* hexagonal PbS(11-20) slab (space group P6$_{3}$mc), t$_{film}$ = 4.1 Å: revPBE surface energy 0.2 J m-2
* rhombohedral ordered Ga$_{0.5}$Al$_{0.5}$Sb(11-20) slab (space group R3m), t$_{film}$ = 13.0 Å: HSE06@PBE ionization potential (IP) 4.9 eV
* trigonal Sc$_{2}$O$_{3}$ (space group P-3m1), nitrogen at the oxygen position (N$_\text{O}$) (6-fold site), with 11.1% nitrogen: DFT (r2SCAN) net spin magnetization integrated over the cell 1 μB, largest atomic spin magnetic moment 0.530 μB
* monoclinic ordered Hf$_{0.5}$Ti$_{0.5}$O$_{2}$(100) slab (space group P2$_{1}$), t$_{film}$ = 9.7 Å: DFT (PBE) ionization potential (IP) 7.3 eV
* cubic AlVRe$_{2}$ (space group F-43m): WC density of states within about 0.4 eV of the Fermi energy 0.899 states/eV per atom
* monoclinic Rh$_{3}$IrO$_{8}$ (space group C2/m), indium at the rhodium position (In$_\text{Rh}$) (site 1 of 2), 1 of 6 replaced: DFT (PBE) (remark: doubtful) energy of substitution -0.8 eV
* trigonal Pd$_{3}$PtTe$_{4}$ (space group P-3m1): SevenNet-0 (machine-learned potential) frequency of the lowest Γ-point optical mode (negative values denote imaginary frequencies) 18.87 cm-1
* trigonal TlGaSeTe (space group P3m1), ultrathin sheet, layer count 1: hybrid DFT (HSE06) theoretical band-gap energy 1.9 eV
* rhombohedral GeSb$_{2}$S$_{4}$ (space group R3m), selenium at the sulfur position (Se$_\text{S}$) (site 2 of 4), 1 of 16 replaced: PET-OMAD-S (machine-learned potential) (remark: doubtful: it includes the strain energy of another functional's geometry) energy of substitution 0.0 eV
* monoclinic NaAgTa$_{2}$S$_{6}$ (space group C2/m): DFT (PBE) unit cell dimension a 14.56 Å, length of lattice vector b 3.409 Å, lattice parameter c 7.857 Å
* monoclinic Tl$_{3}$AsSeS$_{2}$ (space group Cm): DFT (r2SCAN) V/N 29 Å^3/atom
* rhombohedral MgZnGe$_{2}$O$_{6}$ (space group R3): rigid-ion Morse (force field) bulk modulus K 189 GPa
* orthorhombic Hf$_{3}$ZrCN(010) slab (space group Amm2), t$_{film}$ = 3.8 Å: DFT (PBEsol) mean nearest-neighbour (NN) spacing 2.198 Å, film thickness t from the outermost nuclear positions 2.884 Å, minimum atomic pair distance r$_{min}$ 2.186 Å
* orthorhombic SrB$_{4}$S$_{7}$ (space group Pmn2$_{1}$): DFT (PBEsol) theoretical largest gap near E$_{F}$ 2.630 eV, theoretical E$_{LUMO}$ − E$_{HOMO}$ 2.630 eV
* beta-NaFeO2-type LiInSe$_{2}$(010) slab, t$_{film}$ = 12.6 Å: SCAN (remark: doubtful: it includes the strain energy of another functional's geometry) surface energy 0.4 J m-2
* monoclinic ordered InP$_{0.2}$As$_{0.8}$ (space group Cm), neutral indium-site vacancy (V$_\text{In}$) (site 2 of 5), 30-site supercell, all Δμ = 0 relative to the elemental phases: DFT (r2SCAN) (remark: doubtful) ΔE$_{f}$ 3.8 eV
* C54 TiGe2 (space group Fddd), (010) surface, 6.4 Å film: MACE-MPA-0 (machine-learned potential) surface energy 1.3 J m-2
* PdPtGeSi (space group Pm): DFT (PBEsol) (remark: doubtful: it includes the strain energy of another functional's geometry) enthalpy of formation -0.5 eV/atom
* CoCuAl (space group F-43m), (110) surface, 9.7 Å film: DFT (PBEsol) mean nearest-neighbour (NN) spacing 2.341 Å, film thickness t from the outermost nuclear positions 8.569 Å, minimum atomic pair distance r$_{min}$ 2.278 Å
* orthorhombic ordered W$_{0.5}$Mo$_{0.5}$Si$_{2}$ (space group Pmmn): DFT (PBE) unit cell dimension a 3.223 Å, length of lattice vector b 7.868 Å, lattice parameter c 6.450 Å, crystallographic density D$_{x}$ 7.963 g/cm3, mean nearest-neighbour (NN) spacing 2.606 Å, minimum atomic pair distance r$_{min}$ 2.597 Å
* rhombohedral ordered Ge$_{1.5}$Si$_{1.5}$N$_{4}$ (space group R3), neutral nitrogen-site vacancy (V$_\text{N}$) (next to 2 Ge and 1 Si), supercell of 28 atoms: vdW-DF-cx (remark: doubtful) net spin magnetization integrated over the cell 0.467 μB, largest atomic spin magnetic moment 0.112 μB
* rhombohedral YSc$_{4}$N$_{5}$ (space group R-3m), silicon at the nitrogen position (Si$_\text{N}$) (site 1 of 3), 1 of 15 replaced: RPBE (remark: doubtful: the moment doesn't fit the electron count, so bands are partly filled on this k-mesh) net spin magnetization integrated over the cell 0.863 μB, largest atomic spin magnetic moment 0.357 μB
* orthorhombic Li$_{2}$SiO$_{3}$ (space group Cmc2$_{1}$): HSE06@PBE theoretical band-gap energy 7.1 eV
* trigonal Ni$_{2}$Ga$_{3}$(0001) slab (space group P-3m1), t$_{film}$ = 14.8 Å: DFT (PBE) work function Φ 4.5 eV
* tetragonal Fe$_{2}$PBr (space group P4mm), ultrathin sheet, layer count 1: DFT-LDA (remark: doubtful: it includes the strain energy of another functional's geometry) enthalpy of formation 0.0 eV/atom
* Ga (space group Cmce), under +2.4% of biaxial strain in the (100) plane: DFT (PBE) (remark: doubtful) unit cell dimension a 4.506 Å [measured: Ga (A11, Cmce): a = 4.52 Å (293 K, on the paper's own axes)]
* wakefieldite (YVO$_{4}$), (100) face, t$_{film}$ = 3.6 Å: optB86b-vdW ionization potential (IP) 7.2 eV
* Sn$_{2}$SiGeSe$_{6}$S$_{2}$, ultrathin sheet: PBEsol+D3(BJ) mixing energy relative to isostructural Sn$_{2}$SiGeSe$_{8}$ and Sn$_{2}$SiGeS$_{8}$ sheets 4.904 meV/atom
* NiCu, (001)-oriented film, t$_{film}$ ≈ 8 Å, surface ∥ parent {311}_cubic, outermost Cu → Ag: DFT (r2SCAN) magnetization M 0.2 μ_B/atom
* CuAu-type LiBi(110) slab, t$_{film}$ = 9.4 Å: DFT (r2SCAN) work function Φ 3.7 eV
* YB6 (space group Pm-3m), neutral C interstitial, 28-atom cell, Y-rich: DFT (PBEsol) (remark: doubtful: it includes the strain energy of another functional's geometry) ΔE$_{f}$ 3.2 eV
* trigonal GaAl$_{2}$Sb$_{3}$(11-20) slab (space group P3m1), t$_{film}$ = 6.5 Å: DFT (PBEsol) work function Φ 4.8 eV